Simulation summary

Compound, System, Theory, Remark, Result
MnP-type NiSi with B substituted on Si sites at the (110) twin boundary, 1 solute atom per 0.68 nm², RPBE, not checked against measurements; the fracture surfaces are metastable, Rice-Wang change in the work of separation per solute atom (negative if embrittling) (solute at its most stable site on either fracture surface) -0.30 eV
Co-doped Σ9 (114)[1-10] symmetric tilt grain boundary of fcc Cu, 1 solute atom per 1.08 nm², DFT (PBEsol), only its sign in r2SCAN was checked against measurements, Rice-Wang change in the work of separation per solute atom (negative if embrittling) (solute at its most stable site on either fracture surface) 0.22 eV
Bi-doped Σ9 (221)[1-10] symmetric tilt grain boundary of fcc Au, 1 solute atom per 0.77 nm², RPBE, only its sign in r2SCAN was checked against measurements, Rice-Wang change in the work of separation per solute atom (negative if embrittling) (solute at its most stable site on either fracture surface) -0.69 eV
interfacial Si in the Cu(111)/bcc-Ta(110) coincidence-lattice supercell, "1 solute per 0.78 nm², 14:10 surface unit cell match, twist angle 10.2°, Ta strain 3.1% and -2.7%", r2SCAN meta-GGA, "this method missed its lab check; an idealized interface, with no sites tried inside the Ta; the conductor would break within itself first", Rice-Wang change in the work of separation per solute atom (negative if embrittling) (solute on the Ta fracture surface) 0.00 eV; change in the work of separation per area (solute on the Ta fracture surface) 0.00 J/m²